r2SCAN on r2SCAN+rVV10 geometries predicts that an Al atom (in CH4Al; bonded to H and C, and to 2 O of the surface) of reacted AlMe (turned into CH4Al (with H from the slab, on O)) on hydroxylated α-Al2O3(0001) surface with 15.3 bridging OH groups per nm² (areal coverage of 0.73 per square nanometer) (remark: other products may be lower) has a Bader charge of Al (ground state) of 2.36 e, a Bader charge of Al (with the core hole, counting its charge) of 2.56 e and an adsorbate's gain of Bader electrons with the core hole (which overstates the charge transfer) of 0.29.